Calculated properties

formula	symmetry	system	functional	calculated band gap [eV]
MgCd3O4	Amm2, No. 38	-	SCAN	0.66
FeCo2Pd3	Cm	-	WC	0.00
cubic cesium calcium bromide	-	-	r2SCAN	4.96
boron nitride (BN)	-	freestanding sheet	PBE	4.66